DFT results

H2TaNbSe6 in R3 by GGA-PBE → DOS within ~0.2 eV of EF 0.301 states/eV per atom
monoclinic Mo4 Ta1 Ti1 in P2/m, no. 10, +1.5% biaxial strain parallel to (001), zero out-of-plane strain by LDA → DOS within ~0.2 eV of EF 0.746 states/eV per atom, E(ε) − E(0) 11.82 meV/atom, ⟨σ∥⟩ (tension positive) 7.796 GPa
La2TiFeO6 in P4/mmm by GGA-PBE → DOS within ~0.2 eV of EF 0.288 states/eV per atom, spin polarization near EF -65.55 %, maximum site-projected spin moment 3.001 μ_B
Nb2W2Mo in I4/mmm, +4.5% biaxial strain in the (001) plane by GGA-PBE → DOS within ~0.2 eV of EF 0.603 states/eV per atom, E(ε) − E(0) 88.49 meV/atom, ⟨σ∥⟩ (tension positive) 17.16 GPa
orthorhombic B2 Fe1 Pd1 in Amm2, no. 38, ε_biax = -1.2% in the (001) plane by GGA-PBE → DOS within ~0.2 eV of EF 0.388 states/eV per atom, mean Fermi speed 3.764 10⁵ m/s, spin polarization near EF -13.19 %, maximum site-projected spin moment 1.531 μ_B, E(ε) − E(0) 2.205 meV/atom, ⟨σ∥⟩ (tension positive) -3.007 GPa
cubic bismuth antimonide in Fm-3m, no. 225 by r2SCAN+rVV10 (remark: doubtful) → DOS within ~0.2 eV of EF 0.167 states/eV per atom, mean Fermi speed 6.890 10⁵ m/s
hexagonal C2 Cr1 Mo1 in P63/mmc, no. 194 by GGA-PBE (remark: doubtful: the average over energy may be far from the value at the Fermi level itself, and can even change the other way) → DOS within ~0.2 eV of EF 0.317 states/eV per atom
SrSi2 in R-3m, on the lattice of CaSi2 by GGA-PBEsol → DOS within ~0.2 eV of EF 0.237 states/eV per atom, mean Fermi speed 4.593 10⁵ m/s